Calculated properties

Compound & Symmetry & System & Theory & Result & measured \\
\hline
Ba$_2$PbTiO$_6$ & Fm-3m, No. 225 & +1% biaxial strain in the (001) plane & GGA-PBEsol & calculated density 7.340 g/cm^3; mean distance to the closest neighbouring atom 2.173 Å; minimum first-shell distance around O 1.947 Å; first-shell O bond distance (max.) 2.181 Å; strain perpendicular to the (001) plane -0.633 % & - \\
La$_2$SeO$_5$ & Aem2, No. 39 & - & r²SCAN+D3(BJ) & calculated density 5.490 g/cm^3; mean distance to the closest neighbouring atom 1.981 Å; a 11.17 Å; lattice parameter b 16.60 Å; cell length c 5.700 Å; mean radius of the first coordination shell around the lanthanum site 2.322 Å & - \\
Na$_3$SbTe$_4$ & I-43m, No. 217 & - & GGA-PBEsol & calculated density 4.727 g/cm^3; mean distance to the closest neighbouring atom 2.943 Å; a 7.898 Å; mean radius of the first coordination shell around the tellurium site 2.754 Å & - \\
ZrAuSn & P-6m2, No. 187 & - & r²SCAN & calculated density 10.88 g/cm^3; mean distance to the closest neighbouring atom 2.825 Å; a 4.643 Å; cell length c 6.653 Å; shortest interatomic distance involving Au 2.697 Å & - \\
Rb$_5$LiSbAs & R3m, No. 160 & - & HSE & calculated density 3.298 g/cm^3; mean distance to the closest neighbouring atom 3.247 Å; a 6.133 Å; cell length c 29.26 Å; mean radius of the first coordination shell around the rubidium site 3.943 Å & - \\
WPt$_4$Ag$_3$ & I4/mmm, No. 139 & - & r²SCAN & calculated density 16.71 g/cm^3; mean distance to the closest neighbouring atom 2.750 Å; a 4.030 Å; cell length c 15.76 Å; Ag-site bond length averaged over the 12 nearest neighbours 2.853 Å & - \\
MnFe$_2$Si$_3$ & Cmmm, No. 65 & - & r²SCAN & calculated density 5.254 g/cm^3; mean distance to the closest neighbouring atom 2.401 Å; a 4.794 Å; lattice parameter b 8.408 Å; cell length c 3.934 Å; Si-site bond length averaged over the 6 nearest neighbours 2.411 Å & - \\
MgPd$_3$ & P6$_3$/mmc, No. 194 & - & r²SCAN & calculated density 9.348 g/cm^3; mean distance to the closest neighbouring atom 2.774 Å; a 5.588 Å; cell length c 4.514 Å; Mg-site bond length averaged over the 12 nearest neighbours 2.784 Å & - \\
NiSe (nickel(II) selenide) & Cmcm, No. 63 & - & r²SCAN & calculated density 7.519 g/cm^3; mean distance to the closest neighbouring atom 2.484 Å; a 3.654 Å; lattice parameter b 6.324 Å; cell length c 5.263 Å; Ni-site bond length averaged over the 6 nearest neighbours 2.486 Å & NiSe (mäkinenite (γ), R3m): density = 7.22 g/cm³ (calculated from X-ray cell) \\
SnGe$_3$S$_4$ & Pmmm, No. 47 & - & r²SCAN & calculated density 4.628 g/cm^3; mean distance to the closest neighbouring atom 2.712 Å; a 3.880 Å; lattice parameter b 5.511 Å; cell length c 7.801 Å; S-site bond length averaged over the 6 nearest neighbours 2.753 Å & - \\
Ca2ZnTe3 & Immm & - & GGA-PBEsol & calculated density 5.111 g/cm^3; mean distance to the closest neighbouring atom 2.968 Å; a 4.268 Å; lattice parameter b 6.206 Å; cell length c 12.96 Å; Zn-site bond length averaged over the 6 nearest neighbours 2.950 Å & - \\
Sr$_2$LuIn$_3$O$_8$ & R-3m, No. 166 & - & HSE & calculated density 6.368 g/cm^3; mean distance to the closest neighbouring atom 2.232 Å; a 6.711 Å; cell length c 16.50 Å; Lu-site bond length averaged over the 6 nearest neighbours 2.243 Å & - \\
CaPbSeS & P4mm & - & GGA-PBEsol & calculated density 5.796 g/cm^3; mean distance to the closest neighbouring atom 2.895 Å; a 4.173 Å; cell length c 11.79 Å; Pb-site bond length averaged over the 6 nearest neighbours 2.950 Å & - \\
SnZrSe$_2$Te$_2$ & Cm, No. 8 & - & r²SCAN+D3(BJ) & calculated density 5.835 g/cm^3; mean distance to the closest neighbouring atom 2.743 Å; a 14.86 Å; lattice parameter b 3.855 Å; cell length c 7.014 Å; angle β between the conventional lattice vectors a and c 118.0 ° & - \\
CoAg$_3$Sn$_4$ & P-3m1, No. 164 & - & r²SCAN & calculated density 8.383 g/cm^3; mean distance to the closest neighbouring atom 2.704 Å; a 4.179 Å; cell length c 11.23 Å; Ag-site bond length averaged over the 8 nearest neighbours 2.856 Å & - \\
Au$_2$CuAs & P4/mmm, No. 123 & - & r²SCAN & calculated density 13.20 g/cm^3; mean distance to the closest neighbouring atom 2.725 Å; a 2.798 Å; cell length c 8.558 Å; As-site bond length averaged over the 14 nearest neighbours 3.160 Å & - \\